Relaxed structures from a DFT study of a regular Si-O bond near the interface of Si4O5N2 on Si(001)

They can include metastable forms and reference structures, such as a clean host or a free molecule. Learned potentials proposed many of the starting structures, and made any amorphous part.

A reaction's end (H8N22O54Si154), relaxed in r2SCAN:
238
Lattice="11.5491 0 0 0 11.5491 0 -0.5436 -0.5228 28.8671" pbc="T T T"
O 10.914 7.293 0.163
O 3.304 11.322 0.315
O 0.397 11.35 0.289
Si 10.303 11.417 0.492
Si 9.296 3.839 0.572
O 5.146 6.02 0.586
Si 4.57 7.531 0.648
Si 4.946 11.248 0.62
Si 2.19 3.554 0.651
Si 5.194 3.279 0.828
Si 9.471 7.447 1.007
Si 2.272 7.586 1.012
Si 1.846 11.349 1.113
Si 9.563 1.785 1.809
O 5.561 8.071 1.824
Si 5.471 5.235 2.033
Si 1.789 5.523 2.016
Si 9.554 9.582 1.956
Si 5.487 1.451 2.131
Si 1.836 1.823 2.228
Si 9.377 5.514 2.227
Si 5.536 9.66 2.279
Si 1.819 9.422 2.373
Si 7.585 1.719 3.259
Si 11.354 1.856 3.409
Si 7.388 5.606 3.413
Si 11.403 5.558 3.424
Si 7.617 9.653 3.385
Si 3.648 5.558 3.498
Si 11.34 9.456 3.51
Si 3.697 1.722 3.625
Si 3.691 9.565 3.732
Si 7.498 3.65 4.728
Si 7.499 7.611 4.699
Si 7.585 -0.065 4.814
Si 11.357 7.499 4.807
Si 11.367 11.447 4.782
Si 3.702 3.685 4.908
Si 11.38 3.703 4.854
Si 3.701 7.512 4.866
Si 3.645 11.446 5.046
Si 9.409 7.534 6.131
Si 9.479 -0.104 6.188
Si 1.75 3.684 6.229
Si 5.647 3.675 6.209
Si 9.416 3.703 6.156
Si 1.74 7.535 6.178
Si 5.643 7.558 6.179
Si 5.661 11.43 6.218
Si 1.674 -0.114 6.251
Si 5.653 5.629 7.547
Si 9.422 5.631 7.534
Si 1.72 9.473 7.53
Si 5.624 9.485 7.546
Si 9.448 9.481 7.503
Si 1.731 1.785 7.607
Si 5.633 1.773 7.588
Si 9.459 1.797 7.564
Si 1.751 5.63 7.569
Si 3.688 1.766 8.915
Si 7.543 1.768 8.94
Si 11.371 1.786 8.949
Si 3.703 5.637 8.909
Si 7.538 5.634 8.945
Si 11.36 5.635 8.915
Si 3.66 9.498 8.87
Si 7.544 9.494 8.905
Si 11.365 9.488 8.89
Si -0.164 -0.158 10.295
Si 3.671 -0.155 10.272
Si 7.533 -0.153 10.313
Si -0.167 3.702 10.286
Si 3.692 3.688 10.262
Si 7.53 3.689 10.276
Si -0.167 7.592 10.258
Si 3.678 7.596 10.253
Si 7.541 7.587 10.277
Si 1.774 3.671 11.635
Si 5.607 3.698 11.633
Si 9.45 3.656 11.614
Si 1.755 7.574 11.636
Si 9.475 7.613 11.62
Si 5.6 7.655 11.618
Si 1.774 -0.151 11.669
Si 5.573 -0.151 11.653
Si 9.471 -0.153 11.667
Si 9.503 5.626 12.841
Si 1.766 5.611 12.949
Si 5.58 5.695 12.876
Si 5.571 1.767 13.011
Si 9.46 1.762 13.037
Si 1.746 1.765 13.059
Si 1.819 9.483 13.051
Si 5.624 9.533 13.099
Si 9.453 9.502 13.062
Si 7.567 5.757 14.084
Si -0.192 5.476 14.252
Si 3.7 5.686 14.293
Si 7.502 1.723 14.354
Si 3.676 1.812 14.431
Si -0.131 9.457 14.366
Si -0.186 1.735 14.451
Si 3.716 9.466 14.51
Si 7.557 9.64 14.499
Si 7.407 3.83 15.335
Si -0.078 7.423 15.508
Si 7.558 7.58 15.584
Si 3.619 3.818 15.72
Si -0.208 -0.227 15.81
Si 3.706 -0.107 15.813
Si -0.231 3.656 15.838
Si 3.754 7.484 15.862
Si 7.555 0.001 16.062
Si 9.151 3.964 16.837
Si 5.632 4.439 16.752
Si 9.543 7.218 16.766
H 7.139 1.892 16.928
Si 5.801 6.793 16.92
Si 1.711 6.893 16.924
Si 1.723 0.177 17.031
H 1.717 1.675 17.061
Si 1.734 4.385 17.06
N 9.372 5.575 17.345
Si 5.506 -0.078 17.353
Si 9.628 -0.044 17.46
O 8.534 3.194 18.155
O 1.374 7.833 18.24
O 5.271 10.064 18.239
Si 6.929 2.502 18.265
O 5.997 3.857 18.272
N 9.806 7.716 18.437
O 10.202 1.118 18.519
N 5.555 1.277 18.49
O 6.276 6.944 18.492
O 9.378 10.282 18.505
O 1.987 3.721 18.558
Si 9.718 6.071 18.918
Si 1.806 -0.066 19.37
O 11.125 5.46 19.451
Si 9.339 8.973 19.453
O 3.368 8.65 19.642
Si 4.37 9.925 19.603
N 3.499 -0.125 19.701
Si 1.76 8.37 19.706
Si 4.484 1.308 19.811
N 1.011 1.499 19.948
O 7.488 2.107 19.92
Si 7.118 7.031 19.87
Si 10.847 1.321 20.007
H 8.4 2.486 19.955
Si 1.902 3.046 20.032
N 7.751 8.641 20.024
N 8.498 5.938 20.097
N 1.115 9.984 20.052
N 3.444 2.522 20.605
O 1.312 7.108 20.705
O 10.036 2.499 20.83
Si 0.421 5.702 20.817
O 10.291 9.071 20.82
O 7.545 -0.368 20.87
O 10.578 0.029 20.932
H 6.13 6.776 20.92
O 5.368 9.703 20.86
O 1.291 4.291 20.98
Si 6.968 9.683 21.102
Si 7.02 1.102 21.242
Si -0.146 10.212 21.201
N 5.369 1.218 21.348
Si 9.007 5.654 21.706
N 10.73 5.859 22.032
H 2.947 0.501 22.13
Si 3.87 1.635 22.101
O 8.61 4.156 22.197
Si 9.252 2.685 22.277
O 7.971 1.689 22.395
O 8.08 6.671 22.554
O 7.284 9.234 22.634
O 0.517 10.397 22.681
Si 7.21 7.776 23.335
O 5.626 7.38 23.376
O 10.184 2.42 23.543
O 3.939 2.068 23.672
H 1.3 4.78 23.709
Si 10.944 6.15 23.722
O 10.779 7.736 24.068
Si 1.004 10.892 24.174
H 7.05 4.378 24.339
N 0.846 5.453 24.312
O 3.218 8.075 24.336
O 2.511 -0.067 24.379
O 9.635 5.514 24.464
O 0.06 0.559 24.657
Si 4.694 7.494 24.696
Si 3.577 1.041 24.929
N 7.825 7.726 24.93
Si 10.482 1.664 24.95
N 0.871 9.475 25.119
N 7.1 4.937 25.179
Si 8.377 6.067 25.331
Si 10.895 8.749 25.337
O 4.916 0.272 25.416
O 4.587 6.014 25.391
O 9.783 9.914 25.42
Si 2.189 8.495 25.542
O 9.19 0.918 25.577
N 5.37 8.611 25.817
O 10.969 2.798 25.975
Si 1.344 5.543 25.965
Si 7.051 8.82 26.037
N 7.266 10.544 26.019
O 3.023 1.94 26.152
Si 5.725 5.135 26.18
O 1.806 7.072 26.22
Si 8.892 11.012 26.234
O 2.472 4.462 26.391
O 2.952 9.381 26.645
Si 5.929 -0.086 26.653
O 10.871 7.913 26.716
N 5.091 3.662 26.798
Si 3.396 3.283 27.022
N -0.001 5.256 27.006
N 8.866 6.145 26.953
Si 4.445 9.099 27.168
O 6.49 1.291 27.3
Si -0.401 3.619 27.352
O 6.291 6.028 27.424
Si 10.455 6.51 27.428
O 7.448 8.376 27.554
O 9.229 11.019 27.823
Si 6.077 2.744 27.932
N 5.095 10.534 27.875
Si 7.622 6.791 27.957
O 0.726 2.828 28.186
O 4.363 7.882 28.21
O 9.893 3.6 28.334
O 7.434 3.439 28.472
H 1.209 7.308 28.524
N 3.187 2.986 28.735

A reaction's end (H8N22O54Si154), relaxed in r2SCAN:
238
Lattice="11.5491 0 0 0 11.5491 0 -0.5436 -0.5228 28.8671" pbc="T T T"
O 10.913 7.29 0.161
O 0.398 11.349 0.297
O 3.306 11.322 0.322
Si 10.303 11.416 0.497
Si 9.3 3.841 0.565
O 5.151 6.022 0.589
Si 4.949 11.25 0.623
Si 2.197 3.556 0.651
Si 4.574 7.533 0.65
Si 5.197 3.281 0.823
Si 9.469 7.445 1.002
Si 2.273 7.585 1.01
Si 1.848 11.349 1.117
Si 9.562 1.787 1.808
O 5.555 8.069 1.837
Si 5.472 5.233 2.034
Si 1.793 5.523 2.018
Si 9.553 9.577 1.957
Si 5.487 1.455 2.132
Si 1.839 1.825 2.229
Si 9.379 5.513 2.225
Si 5.535 9.661 2.284
Si 1.819 9.419 2.374
Si 7.585 1.718 3.26
Si 11.354 1.856 3.408
Si 7.39 5.601 3.414
Si 11.403 5.556 3.425
Si 7.617 9.649 3.387
Si 3.649 5.557 3.502
Si 11.339 9.452 3.51
Si 3.698 1.721 3.628
Si 3.689 9.563 3.736
Si 7.496 3.646 4.732
Si 7.498 7.606 4.702
Si 7.583 -0.069 4.816
Si 11.355 7.495 4.809
Si 11.363 11.445 4.78
Si 3.699 3.683 4.912
Si 11.378 3.7 4.857
Si 3.698 7.51 4.871
Si 3.641 11.444 5.049
Si 9.407 7.529 6.134
Si 9.477 -0.109 6.191
Si 1.745 3.68 6.234
Si 5.643 3.669 6.213
Si 9.414 3.697 6.161
Si 1.735 7.531 6.184
Si 5.64 7.553 6.182
Si 5.657 11.423 6.219
Si 1.667 11.432 6.251
Si 5.648 5.623 7.55
Si 9.418 5.626 7.539
Si 1.708 9.472 7.533
Si 5.617 9.478 7.549
Si 9.444 9.475 7.508
Si 1.723 1.778 7.611
Si 5.625 1.764 7.592
Si 9.454 1.79 7.569
Si 1.744 5.625 7.575
Si 3.679 1.751 8.92
Si 7.536 1.757 8.942
Si 3.698 5.631 8.913
Si 7.533 5.628 8.948
Si 11.354 5.629 8.924
Si 3.648 9.494 8.869
Si 7.538 9.487 8.908
Si 11.357 9.483 8.902
Si 11.364 1.778 8.957
Si -0.175 -0.163 10.31
Si 3.659 -0.17 10.282
Si 7.524 -0.162 10.319
Si -0.175 3.694 10.293
Si 3.685 3.676 10.259
Si 7.521 3.68 10.275
Si -0.174 7.585 10.271
Si 3.661 7.594 10.252
Si 7.532 7.581 10.279
Si 9.437 3.643 11.617
Si 1.771 3.658 11.635
Si 5.597 3.684 11.629
Si 9.463 7.605 11.628
Si 5.583 7.659 11.609
Si 1.764 -0.172 11.686
Si 5.565 -0.162 11.662
Si 9.456 -0.156 11.682
Si 1.748 7.558 11.653
Si 9.48 5.613 12.843
Si 5.537 5.695 12.848
Si 5.563 1.757 13.017
Si 1.755 5.586 12.962
Si 1.746 1.755 13.059
Si 9.443 1.759 13.056
Si 1.804 9.461 13.079
Si 5.615 9.522 13.111
Si 9.449 9.493 13.075
Si 7.516 5.773 14.044
Si -0.214 5.437 14.25
Si 3.693 5.673 14.31
Si -0.183 1.708 14.441
Si 7.48 1.723 14.383
Si 3.674 1.811 14.438
Si -0.152 9.418 14.399
Si 3.713 9.458 14.528
Si 7.556 9.623 14.516
Si 7.327 3.857 15.289
Si -0.126 7.362 15.529
Si 7.529 7.547 15.593
Si 3.61 3.807 15.749
Si -0.183 -0.238 15.81
Si 3.736 -0.102 15.82
Si -0.265 3.611 15.837
Si 3.733 7.473 15.875
Si 7.622 -0.016 16.059
Si 9.065 3.856 16.752
Si 5.621 4.444 16.803
Si 9.487 7.081 16.777
Si 1.683 6.878 16.931
Si 1.747 0.17 17.029
H 1.73 1.669 17.044
Si 5.779 6.797 16.95
Si 1.701 4.37 17.068
Si 5.581 -0.045 17.316
N 9.285 5.426 17.414
Si 9.682 -0.043 17.477
O 8.302 2.757 17.785
O 1.367 7.843 18.232
O 5.362 10.105 18.213
N 5.651 1.338 18.437
O 6.038 3.951 18.351
N 9.774 7.629 18.417
O 10.242 1.115 18.533
O 6.281 6.972 18.509
O 9.478 10.23 18.463
Si 6.899 2.597 18.613
O 1.98 3.706 18.553
Si 9.698 6.002 18.95
Si 1.844 -0.061 19.366
Si 9.388 8.932 19.424
O 11.13 5.435 19.461
N 3.56 -0.111 19.62
O 3.414 8.659 19.567
Si 4.427 9.932 19.556
Si 1.805 8.368 19.691
Si 4.539 1.313 19.8
Si 7.135 7.061 19.888
Si 10.866 1.317 20.037
N 1.044 1.481 19.955
Si 1.921 3.032 20.032
N 7.799 8.663 20.013
O 7.399 2.321 20.119
N 8.481 5.919 20.126
N 1.184 9.984 20.06
N 3.482 2.518 20.573
O 1.355 7.094 20.681
O 7.558 -0.304 20.807
Si 0.442 5.694 20.819
O 10.37 9.02 20.767
O 5.412 9.699 20.817
O 10.601 -0.011 20.912
O 10.145 2.497 20.892
H 6.141 6.843 20.938
O 1.322 4.287 20.977
Si 7.017 9.741 21.071
Si 7.047 1.181 21.242
Si -0.105 10.189 21.186
N 5.367 1.153 21.353
Si 9.011 5.642 21.732
N 10.746 5.867 22.03
H 2.897 0.524 22.093
Si 3.878 1.612 22.081
H 5.728 4.256 22.057
O 8.627 4.152 22.226
Si 9.256 2.669 22.263
O 8 1.647 22.462
H 5.348 4.723 22.494
O 8.096 6.69 22.561
O 7.321 9.27 22.605
O 0.537 10.371 22.675
Si 7.23 7.816 23.32
O 5.641 7.432 23.368
O 10.184 2.446 23.557
O 3.945 2.048 23.652
H 1.239 4.712 23.743
Si 10.959 6.162 23.718
O 10.8 7.748 24.069
Si 1.009 10.891 24.165
H 7.064 4.394 24.326
N 0.861 5.462 24.307
O 3.227 8.094 24.336
O 2.518 -0.07 24.372
O 9.646 5.536 24.46
O 0.06 0.558 24.631
Si 4.707 7.516 24.689
Si 3.582 1.039 24.919
Si 10.49 1.673 24.94
N 7.835 7.75 24.923
N 0.878 9.486 25.129
N 7.109 4.951 25.168
Si 8.383 6.086 25.319
Si 10.905 8.757 25.342
O 4.917 0.272 25.422
O 4.601 6.028 25.368
O 9.789 9.919 25.428
Si 2.197 8.504 25.544
O 9.209 0.927 25.596
N 5.378 8.621 25.823
O 11.002 2.792 25.975
Si 1.349 5.55 25.963
Si 7.06 8.834 26.037
N 7.273 10.556 26.023
O 3.03 1.949 26.138
Si 5.732 5.145 26.165
O 1.81 7.078 26.214
Si 8.901 11.021 26.238
O 2.477 4.469 26.391
Si 5.934 -0.079 26.654
O 10.879 7.915 26.718
O 2.959 9.381 26.656
N 5.096 3.673 26.791
N 8.868 6.155 26.944
Si 3.402 3.288 27.013
N 0.005 5.258 27.008
Si 4.454 9.104 27.174
O 6.493 1.3 27.301
Si -0.394 3.618 27.348
O 6.291 6.036 27.415
Si 10.458 6.512 27.424
O 7.454 8.383 27.555
O 9.229 11.016 27.831
Si 6.08 2.755 27.925
Si 7.624 6.795 27.948
N 5.101 10.541 27.881
O 0.724 2.831 28.197
O 4.376 7.889 28.22
O 9.891 3.597 28.321
O 7.432 3.45 28.475
H 1.209 7.307 28.523
N 3.191 2.987 28.728

A reaction's end (H8N22O54Si154), relaxed in r2SCAN:
238
Lattice="11.5491 0 0 0 11.5491 0 -0.5436 -0.5228 28.8671" pbc="T T T"
O 10.93 7.273 0.178
O 0.393 11.338 0.288
O 3.298 11.307 0.311
Si 10.298 11.401 0.489
Si 2.192 3.525 0.64
Si 9.301 3.813 0.583
O 5.124 5.993 0.592
Si 4.939 11.218 0.617
Si 4.561 7.508 0.654
Si 5.196 3.248 0.834
Si 9.483 7.429 1.016
Si 2.263 7.575 1.015
Si 1.841 11.336 1.111
Si 9.56 1.767 1.816
O 5.552 8.048 1.831
Si 5.461 5.212 2.036
Si 1.784 5.505 2.006
Si 9.55 9.569 1.955
Si 5.481 1.423 2.137
Si 1.831 1.81 2.228
Si 9.37 5.497 2.234
Si 5.527 9.64 2.278
Si 1.813 9.413 2.375
Si 7.577 1.714 3.26
Si 11.351 1.853 3.412
Si 7.378 5.603 3.412
Si 11.4 5.552 3.422
Si 7.61 9.649 3.381
Si 3.638 5.551 3.497
Si 11.334 9.457 3.511
Si 3.692 1.717 3.626
Si 3.684 9.562 3.733
Si 7.489 3.651 4.728
Si 7.489 7.611 4.697
Si 7.575 -0.067 4.812
Si 11.35 7.499 4.803
Si 11.36 11.449 4.783
Si 3.693 3.684 4.91
Si 11.375 3.703 4.856
Si 3.692 7.509 4.864
Si 3.637 11.445 5.047
Si 9.4 7.543 6.125
Si 1.666 -0.102 6.25
Si 5.652 -0.111 6.218
Si 9.469 -0.093 6.184
Si 1.742 3.695 6.232
Si 5.638 3.685 6.211
Si 9.408 3.714 6.154
Si 1.73 7.545 6.177
Si 5.632 7.567 6.179
Si 5.643 5.642 7.55
Si 9.412 5.646 7.532
Si 1.708 9.489 7.525
Si 5.611 9.497 7.547
Si 9.435 9.495 7.495
Si 1.723 1.797 7.606
Si 5.622 1.784 7.589
Si 9.447 1.81 7.56
Si 1.741 5.646 7.571
Si 3.677 1.786 8.917
Si 7.533 1.789 8.937
Si 11.359 1.81 8.942
Si 3.692 5.662 8.914
Si 7.531 5.659 8.945
Si 11.348 5.664 8.916
Si 3.644 9.523 8.868
Si 7.535 9.516 8.902
Si 11.35 9.516 8.879
Si -0.179 -0.13 10.286
Si 3.655 -0.131 10.275
Si 7.523 -0.127 10.311
Si -0.179 3.728 10.278
Si 3.679 3.711 10.262
Si 7.521 3.714 10.273
Si -0.182 7.632 10.251
Si 3.659 7.628 10.254
Si 7.531 7.616 10.276
Si 1.757 3.702 11.631
Si 5.597 3.734 11.626
Si 9.442 3.687 11.609
Si 1.731 7.615 11.636
Si 5.586 7.704 11.609
Si 9.467 7.658 11.62
Si 1.751 -0.123 11.666
Si 5.563 -0.113 11.651
Si 9.462 -0.111 11.665
Si 9.498 5.665 12.825
Si 1.724 5.647 12.937
Si 5.546 5.744 12.853
Si 5.561 1.808 13.007
Si 9.456 1.802 13.043
Si 1.721 1.794 13.052
Si 1.805 9.523 13.062
Si 5.614 9.581 13.104
Si 9.449 9.553 13.068
Si 7.547 5.838 14.029
Si -0.222 5.481 14.266
Si 3.658 5.758 14.263
Si 7.495 1.789 14.355
Si 3.656 1.862 14.405
Si -0.144 9.472 14.383
Si -0.198 1.762 14.468
Si 3.71 9.536 14.519
Si 7.555 9.716 14.507
Si 7.365 3.912 15.259
Si -0.11 7.426 15.517
Si 7.55 7.638 15.558
Si 3.551 3.877 15.658
Si -0.183 -0.207 15.824
Si 3.751 -0.025 15.819
Si 3.724 7.547 15.849
Si -0.293 3.663 15.886
Si 7.609 0.093 16.061
Si 5.569 4.535 16.611
Si 9.021 3.964 16.826
Si 9.502 7.205 16.765
Si 1.692 6.926 16.923
Si 5.788 6.871 16.871
Si 1.756 0.22 17.02
H 1.712 1.718 17.047
Si 1.714 4.415 17.077
Si 5.582 0.14 17.344
N 9.328 5.556 17.375
Si 9.654 -0.025 17.471
O 8.259 3.077 18.012
O 5.884 4.125 18.151
O 1.363 7.882 18.229
O 5.433 10.275 18.254
N 5.538 1.573 18.393
O 6.317 6.993 18.433
N 9.779 7.735 18.421
O 9.337 10.317 18.523
O 10.168 1.161 18.569
O 2.056 3.751 18.56
Si 6.782 2.893 18.786
Si 9.742 6.092 18.921
Si 1.865 -0.02 19.351
H 8.596 1.3 19.393
O 11.175 5.528 19.436
O 3.425 8.744 19.495
Si 9.328 8.988 19.461
Si 4.447 10.014 19.544
N 3.568 -0.043 19.621
O 7.679 1.435 19.699
Si 1.824 8.425 19.672
Si 4.535 1.406 19.763
Si 7.13 7.004 19.837
N 1.084 1.538 19.927
Si 10.931 1.372 20.03
Si 1.973 3.091 20.047
N 8.523 5.922 20.086
N 7.767 8.602 20.076
N 1.188 10.031 20.056
H 6.657 3.418 20.159
N 3.504 2.548 20.642
O 1.385 7.16 20.684
Si 0.472 5.757 20.808
O 10.339 9.096 20.78
O 5.38 9.711 20.833
O 10.644 0.059 20.916
O 10.182 2.557 20.854
H 6.123 6.713 20.863
O 1.35 4.348 20.968
Si 7.138 0.961 21.212
N 5.475 1.198 21.247
Si 6.954 9.576 21.199
Si -0.101 10.231 21.184
O 7.668 11.005 21.221
Si 9.043 5.644 21.693
N 10.769 5.885 22.021
H 3.098 0.421 22.093
Si 3.991 1.581 22.076
Si 9.3 2.69 22.233
O 8.674 4.162 22.204
O 8.004 1.731 22.319
O 8.087 6.617 22.553
O 7.135 9.079 22.721
O 0.528 10.381 22.68
O 5.595 7.168 23.423
Si 7.16 7.622 23.381
O 10.188 2.387 23.535
O 4.032 2.001 23.652
H 1.351 4.801 23.697
Si 10.959 6.126 23.726
O 10.78 7.708 24.081
Si 1.009 10.869 24.177
N 0.858 5.427 24.32
O 2.518 -0.084 24.354
H 7.075 4.277 24.397
O 3.215 8.002 24.351
O 9.659 5.476 24.474
O 0.061 0.528 24.672
Si 4.678 7.4 24.735
Si 3.605 1 24.91
Si 10.47 1.633 24.939
N 7.813 7.635 24.957
N 0.879 9.445 25.118
N 7.114 4.874 25.211
Si 10.903 8.718 25.346
O 4.922 0.212 25.423
Si 8.399 5.998 25.358
O 9.783 9.873 25.428
O 4.571 5.948 25.477
Si 2.189 8.455 25.548
O 9.177 0.874 25.558
N 5.37 8.553 25.815
O 10.935 2.763 25.984
Si 1.353 5.508 25.975
Si 7.052 8.761 26.038
N 7.267 10.487 26.022
O 3.04 1.911 26.12
Si 5.742 5.077 26.219
O 1.807 7.038 26.242
Si 8.888 10.975 26.23
O 2.476 4.42 26.398
O 2.959 9.35 26.641
Si 5.936 -0.139 26.657
O 10.879 7.883 26.727
N 5.104 3.602 26.814
Si 3.405 3.239 27.017
N 0.009 5.22 27.014
N 8.886 6.096 26.977
Si 4.449 9.056 27.165
O 6.497 1.234 27.313
Si -0.402 3.583 27.354
Si 10.472 6.479 27.443
O 6.312 5.968 27.462
O 7.45 8.33 27.56
O 9.225 11.002 27.821
Si 6.088 2.688 27.945
N 5.097 10.488 27.879
Si 7.639 6.751 27.972
O 0.735 2.787 28.172
O 4.362 7.843 28.209
O 9.916 3.58 28.368
O 7.449 3.386 28.468
H 1.209 7.309 28.526
N 3.193 2.942 28.731

A reaction's end (H8N22O54Si154), relaxed in HSE06:
238
Lattice="11.5491 0 0 0 11.5491 0 -0.5436 -0.5228 28.8671" pbc="T T T"
O 10.919 7.278 0.158
O 0.397 11.349 0.324
O 3.306 11.316 0.342
Si 10.305 11.414 0.52
Si 9.306 3.828 0.57
O 5.156 6.028 0.611
Si 4.946 11.246 0.632
Si 2.202 3.561 0.661
Si 4.578 7.536 0.676
Si 5.187 3.288 0.828
Si 9.48 7.44 0.998
Si 2.279 7.58 1.039
Si 1.849 11.348 1.135
Si 9.571 1.784 1.827
O 5.558 8.072 1.86
Si 5.472 5.235 2.049
Si 1.804 5.519 2.042
Si 9.562 9.57 1.97
Si 5.486 1.458 2.135
Si 1.848 1.827 2.24
Si 9.387 5.509 2.226
Si 5.538 9.663 2.299
Si 1.822 9.42 2.393
Si 7.587 1.716 3.266
Si 11.363 1.857 3.421
Si 7.399 5.596 3.421
Si 11.408 5.552 3.435
Si 7.624 9.646 3.395
Si 3.656 5.558 3.521
Si 11.343 9.449 3.526
Si 3.705 1.721 3.638
Si 3.693 9.565 3.75
Si 7.503 3.643 4.739
Si 7.505 7.604 4.707
Si 7.589 -0.07 4.821
Si 11.36 7.491 4.819
Si 11.369 11.445 4.788
Si 3.707 3.682 4.924
Si 11.384 3.699 4.868
Si 3.704 7.511 4.883
Si 3.647 11.447 5.06
Si 9.411 7.527 6.14
Si 9.483 -0.108 6.195
Si 1.752 3.68 6.242
Si 5.652 3.667 6.222
Si 9.419 3.695 6.167
Si 1.74 7.529 6.192
Si 5.648 7.552 6.188
Si 5.666 11.422 6.224
Si 1.671 11.432 6.258
Si 9.424 5.625 7.543
Si 1.714 9.472 7.537
Si 9.45 9.475 7.51
Si 1.729 1.778 7.616
Si 5.634 1.762 7.597
Si 9.46 1.789 7.574
Si 1.751 5.625 7.582
Si 5.655 5.623 7.555
Si 5.625 9.478 7.553
Si 3.686 1.75 8.921
Si 7.543 1.756 8.946
Si 3.705 5.631 8.916
Si 11.359 5.629 8.927
Si 3.655 9.494 8.87
Si 7.545 9.488 8.91
Si 11.362 9.483 8.903
Si 11.37 1.777 8.961
Si 7.54 5.628 8.951
Si -0.168 -0.164 10.312
Si 3.666 -0.171 10.283
Si 7.531 -0.163 10.321
Si -0.168 3.695 10.294
Si 3.692 3.675 10.258
Si 7.529 3.679 10.275
Si -0.168 7.586 10.271
Si 3.666 7.595 10.252
Si 7.538 7.581 10.28
Si 9.444 3.644 11.615
Si 1.778 3.659 11.632
Si 5.605 3.682 11.625
Si 9.47 7.607 11.627
Si 5.589 7.661 11.606
Si 1.77 -0.172 11.686
Si 5.572 -0.163 11.661
Si 9.463 -0.156 11.682
Si 1.753 7.56 11.651
Si 9.489 5.614 12.836
Si 5.543 5.693 12.838
Si 5.57 1.757 13.013
Si 1.763 5.588 12.957
Si 1.753 1.757 13.054
Si 9.45 1.761 13.052
Si 1.809 9.461 13.078
Si 5.622 9.521 13.109
Si 9.455 9.494 13.074
Si 7.521 5.774 14.03
Si -0.206 5.44 14.243
Si 3.703 5.671 14.3
Si -0.177 1.713 14.435
Si 7.487 1.723 14.377
Si 3.68 1.811 14.431
Si -0.146 9.42 14.398
Si 3.719 9.456 14.523
Si 7.562 9.624 14.513
Si 7.336 3.861 15.276
Si -0.118 7.362 15.526
Si 7.537 7.541 15.579
Si 3.618 3.808 15.736
Si -0.179 -0.231 15.802
Si 3.737 -0.102 15.81
Si -0.26 3.618 15.827
Si 3.746 7.466 15.863
Si 7.623 -0.014 16.054
Si 9.069 3.86 16.743
Si 5.629 4.444 16.786
Si 9.49 7.074 16.768
Si 5.793 6.794 16.942
Si 1.698 6.872 16.918
Si 1.751 0.187 17.016
H 1.734 1.687 17.011
Si 1.71 4.369 17.055
Si 5.577 -0.039 17.31
N 9.293 5.424 17.414
Si 9.685 -0.038 17.471
O 8.297 2.754 17.761
O 1.399 7.831 18.224
O 5.359 10.116 18.207
O 6.039 3.945 18.33
N 5.646 1.344 18.423
N 9.764 7.633 18.403
O 9.481 10.23 18.442
O 10.241 1.111 18.534
O 1.982 3.708 18.541
O 6.3 6.975 18.497
Si 6.9 2.594 18.595
Si 9.699 6.012 18.947
Si 1.848 -0.052 19.352
Si 9.392 8.939 19.41
O 11.128 5.453 19.463
N 3.562 -0.102 19.608
O 3.425 8.668 19.568
Si 4.431 9.944 19.552
Si 1.82 8.37 19.681
Si 4.539 1.321 19.787
N 1.047 1.486 19.94
Si 7.146 7.074 19.879
Si 10.872 1.313 20.035
Si 1.921 3.038 20.02
N 7.807 8.676 20.008
N 1.196 9.987 20.041
O 7.405 2.312 20.095
N 8.488 5.936 20.127
N 3.478 2.518 20.564
O 1.362 7.102 20.673
O 10.385 9.024 20.742
O 7.559 -0.299 20.824
Si 0.446 5.707 20.815
O 5.419 9.712 20.807
O 10.622 -0.017 20.905
O 10.151 2.48 20.904
H 6.147 6.862 20.927
O 1.323 4.297 20.96
Si 7.02 9.745 21.07
Si 7.046 1.19 21.23
Si -0.088 10.185 21.171
N 5.366 1.166 21.334
Si 9.018 5.652 21.732
H 4.793 4.591 21.792
N 10.753 5.883 22.029
H 2.904 0.513 22.081
Si 3.879 1.606 22.068
O 8.646 4.157 22.214
Si 9.255 2.668 22.265
H 4.991 5.025 22.365
O 7.986 1.667 22.451
O 8.089 6.687 22.563
O 7.315 9.262 22.6
O 0.553 10.358 22.662
Si 7.224 7.814 23.32
O 5.636 7.435 23.375
O 3.955 2.033 23.64
O 10.161 2.435 23.573
H 1.275 4.759 23.719
Si 10.957 6.168 23.72
O 10.795 7.749 24.082
Si 1.011 10.882 24.154
H 7.08 4.373 24.347
N 0.853 5.461 24.31
O 3.232 8.084 24.349
O 2.511 -0.06 24.365
O 9.641 5.542 24.451
O 0.046 0.538 24.61
Si 4.712 7.513 24.701
Si 3.586 1.037 24.912
Si 10.488 1.655 24.945
N 7.825 7.75 24.923
N 0.884 9.479 25.124
N 7.114 4.953 25.172
Si 8.383 6.092 25.314
O 4.91 0.257 25.424
O 4.615 6.028 25.38
Si 10.912 8.752 25.356
O 9.79 9.903 25.466
O 9.217 0.909 25.616
Si 2.198 8.492 25.55
N 5.376 8.619 25.837
O 11.016 2.762 25.984
Si 1.346 5.54 25.962
Si 7.056 8.831 26.044
N 7.272 10.552 26.041
O 3.048 1.956 26.128
Si 5.744 5.145 26.174
O 1.811 7.066 26.217
Si 8.902 11.01 26.266
O 2.477 4.464 26.387
Si 5.923 -0.086 26.66
O 10.902 7.904 26.726
O 2.956 9.362 26.667
N 5.102 3.678 26.802
N 8.877 6.164 26.936
Si 3.408 3.29 27.012
N 0.001 5.243 27.002
Si 4.45 9.096 27.188
O 6.468 1.296 27.306
Si -0.397 3.604 27.349
O 6.307 6.028 27.425
Si 10.466 6.504 27.422
O 7.457 8.378 27.556
Si 6.072 2.75 27.936
Si 7.638 6.795 27.944
N 5.093 10.536 27.89
O 9.224 11.012 27.858
O 0.713 2.839 28.223
O 4.375 7.895 28.248
O 9.876 3.58 28.305
O 7.426 3.421 28.503
H 1.219 7.285 28.548
N 3.188 2.994 28.727
